- Ni$_{2}$AuSn$_{4}$ (space group R$\bar{3}$m), single-crystalline, (0001) top surface, in-plane current with I ⟂ [11$\bar{2}$0], specularity parameter p = 0 at all surfaces: r²SCAN + a Boltzmann size-effect model (remark: not checked against measurements; its bulk resistivity comes from a calculation that missed its lab check) thin-film resistivity at 295 K (5 nm thick) 17.3 μΩ cm, thin-film resistivity at 295 K (10 nm thick) 12.8 μΩ cm, thin-film resistivity at 295 K (20 nm thick) 10.3 μΩ cm
- CaAu$_{2}$ (space group Imma), single-crystalline, (101) top surface, in-plane current with I ⟂ [11$\bar{1}$], specularity parameter p = 0 at all surfaces: r²SCAN + a Boltzmann size-effect model (remark: not checked against measurements; its bulk resistivity comes from a calculation that missed its lab check) thin-film resistivity at 295 K (5 nm thick) 30.7 μΩ cm, thin-film resistivity at 295 K (10 nm thick) 23.4 μΩ cm, thin-film resistivity at 295 K (20 nm thick) 19.3 μΩ cm
- TiRuP (space group P$\bar{6}$2m), J ∥ [0001] on (10$\bar{1}$0), single crystal, Fuchs-Sondheimer-type diffuse surfaces with p = 0: RPBE + a Boltzmann size-effect model (remark: not checked against measurements; its bulk resistivity comes from a calculation that missed its lab check; the phonons aren't converged; the lattice has imaginary phonons at 295 K in one or more functionals; the mean free path is too short for Boltzmann transport to be reliable) thin-film resistivity at 295 K (5 nm thick) 202 μΩ cm, thin-film resistivity at 295 K (10 nm thick) 200 μΩ cm, thin-film resistivity at 295 K (20 nm thick) 199 μΩ cm